Simulation summary

crystal & symmetry & functional & result \\
\hline
BrClHSc & P6_3mc & r²SCAN+rVV10 shifted to the HSE06 gap & refractive index at 589 nm (E ⊥ c) 2.33; RI at 589 nm (along c) 2.16 \\
C2O6Rb2Zn & C2/m & r²SCAN shifted to the HSE06 gap & refractive index at 589 nm at 8° to the c axis 1.50; principal refractive index at 589 nm (axis close to the bc-plane normal) 1.62; index of refraction for b-polarized light (589 nm) 1.63 \\
OSiY & R-3m & r²SCAN shifted to the HSE06 gap & refractive index at 589 nm (E ⊥ c) 3.80; RI at 589 nm (along c) 3.18 \\
CdGa4Sb4Se & R3m & r²SCAN+rVV10 shifted to the HSE06 gap & refractive index at 589 nm (E ⊥ c) 4.49; RI at 589 nm (along c) 4.28 \\
Rb3CeV2O8 & P-3m1 & r²SCAN+U shifted to the HSE06 gap & refractive index at 589 nm (E ⊥ c) 1.80; RI at 589 nm (along c) 1.86 \\
C2H12GaN2O11P3 & Cc & r²SCAN+rVV10 shifted to the HSE06 gap & index of refraction for b-polarized light (589 nm) 1.58; refractive index at 589 nm for light polarized at 40° to a 1.58; refractive index at 589 nm at 23° to the c axis 1.59 \\
potassium cadmium plutonium oxide (K3Cd2PuO6) & C2/m & r²SCAN shifted to the HSE06 gap & n(589 nm) nearly ⊥ ab 1.89; real part of the refractive index at 589 nm with the electric field 5° off the b axis 1.97; refractive index at 589 nm for light polarized at 8° to a 1.98 \\
potassium manganese tungsten oxide (KMnW2O8) & C2/m & r²SCAN+U shifted to the HSE06 gap & refractive index at 589 nm for light polarized at 31° to a 1.83; index of refraction for b-polarized light (589 nm) 1.87; refractive index at 589 nm at 35° to the c axis 1.87 \\
La2CdO4 & C2/m & r²SCAN shifted to the HSE06 gap & refractive index at 589 nm for light polarized at 49° to a 2.00; index of refraction for b-polarized light (589 nm) 2.01; refractive index at 589 nm at 18° to the c axis 2.06 \\
francium magnesium sulfide (Fr2Mg2S3) & C2/m & r²SCAN+rVV10 shifted to the HSE06 gap & refractive index at 589 nm for light polarized at 23° to a 2.03; index of refraction for b-polarized light (589 nm) 2.04; refractive index at 589 nm at 11° to the c axis 2.07 \\
C3H10N2O5 & Pna2_1 & r²SCAN+rVV10 shifted to the HSE06 gap & real part of the refractive index for E ∥ a at 589 nm 1.58; index of refraction for b-polarized light (589 nm) 1.52; RI at 589 nm (along c) 1.67 \\
mercury tin selenide (HgSnSe) & R3m & r²SCAN+rVV10 shifted to the HSE06 gap & refractive index at 589 nm (E ⊥ c) 3.79; RI at 589 nm (along c) 4.18 \\
NbP3O9 & Cc & r²SCAN shifted to the HSE06 gap & index of refraction for b-polarized light (589 nm) 1.74; refractive index at 589 nm at 6° to the c axis 1.81; principal refractive index at 589 nm (axis close to the bc-plane normal) 2.01 \\
CmIBr2 & C2/m & r²SCAN+rVV10 shifted to the HSE06 gap & refractive index at 589 nm at 21° to the c axis 1.92; refractive index at 589 nm for light polarized at 38° to a 1.97; index of refraction for b-polarized light (589 nm) 1.99 \\
lanthanum cobalt indium oxide (La2CoInO6) & P2_1/c & r²SCAN+U shifted to the HSE06 gap & refractive index along c* at a wavelength of 589 nm 2.23; index of refraction for b-polarized light (589 nm) 2.24; real part of the refractive index for E ∥ a at 589 nm 2.26 \\
barium gold scandium oxide (Ba2AuScO4) & P4/mmm & r²SCAN shifted to the HSE06 gap & refractive index at 589 nm (E ⊥ c) 2.13; RI at 589 nm (along c) 2.25 \\